DFT results

Within PBEsol, Ba2CaSnTe4 [P2/m] (remark: without LO-TO splitting) is found to have an ω_max(Γ) of 171 cm⁻¹.